{"compound": "V2RuSi6", "space_group": "Fddd", "method": "DFT (r2SCAN)", "bulk modulus [GPa]": 200}
{"compound": "Mn3Al", "space_group": "I4/mmm, no. 139", "method": "DFT (r2SCAN)", "bulk modulus [GPa]": 100}
{"compound": "CoPd3Se", "space_group": "P21", "method": "DFT (r2SCAN)", "bulk modulus [GPa]": 131}
{"compound": "K4NbB3N6", "space_group": "Im-3m", "method": "DFT (r2SCAN)", "bulk modulus [GPa]": 115}
{"compound": "Fe3Ni24Ge4Sb", "space_group": "Pm-3m, no. 221", "method": "DFT (r2SCAN)", "bulk modulus [GPa]": 200}
{"compound": "B24As3P", "space_group": "R3m, no. 160", "method": "r2SCAN+rVV10", "bulk modulus [GPa]": 197}
{"compound": "Ti6GaAl", "space_group": "Fm-3m, no. 225", "method": "DFT (r2SCAN)", "bulk modulus [GPa]": 111}
{"compound": "ZrTi5C6", "space_group": "C2/m, no. 12", "method": "DFT (r2SCAN)", "bulk modulus [GPa]": 254}
{"compound": "Ni4SbAs3", "space_group": "Cmcm, no. 63", "method": "DFT-PBEsol", "bulk modulus [GPa]": 147}
{"compound": "MnBe3", "space_group": "Pm-3m, no. 221", "method": "DFT (r2SCAN)", "bulk modulus [GPa]": 123}
{"compound": "LiFeAlH6", "space_group": "P312, no. 149", "method": "DFT (r2SCAN)", "bulk modulus [GPa]": 36}
{"compound": "RuP", "space_group": "Pnma", "method": "r2SCAN+rVV10", "bulk modulus [GPa]": 216}
{"compound": "NaC4O3N2H4Br", "space_group": "C2/c", "method": "DFT (r2SCAN)", "bulk modulus [GPa]": 19}
{"compound": "K2CoN", "space_group": "I4/mcm, no. 140", "method": "DFT (r2SCAN)", "bulk modulus [GPa]": 26}
{"compound": "LuCuO3", "space_group": "P-1, no. 2", "method": "r2SCAN+U", "bulk modulus [GPa]": 159}
{"compound": "Mn3IrCu3Te", "space_group": "C2/m, no. 12", "method": "DFT (r2SCAN)", "bulk modulus [GPa]": 121}
{"compound": "ThOsSiO", "space_group": "P4/nmm, no. 129", "method": "DFT (r2SCAN)", "bulk modulus [GPa]": 163}
{"compound": "KCd2MnO4(OH)4", "space_group": "P-1, no. 2", "method": "DFT (r2SCAN)", "bulk modulus [GPa]": 26}
{"compound": "Cr3O4", "space_group": "I41/amd", "method": "r2SCAN+U", "bulk modulus [GPa]": 171}
{"compound": "NiAs-type MnO", "space_group": "P63/mmc, no. 194", "method": "r2SCAN+U", "bulk modulus [GPa]": 156, "lab value": "MnO (rock salt, Fm-3m): bulk modulus 151.6 GPa (280 K, adiabatic, pulse ultrasonics)"}
{"compound": "WReCN", "space_group": "P63/mmc, no. 194", "method": "DFT (r2SCAN)", "bulk modulus [GPa]": 402}
{"compound": "MnSnO4", "space_group": "I41md, no. 109", "method": "DFT (r2SCAN)", "bulk modulus [GPa]": 222}
{"compound": "SrNi4CuSi3", "space_group": "Cmcm", "method": "DFT (r2SCAN)", "bulk modulus [GPa]": 136}
{"compound": "perovskite KVF3", "method": "r2SCAN+U", "bulk modulus [GPa]": 75}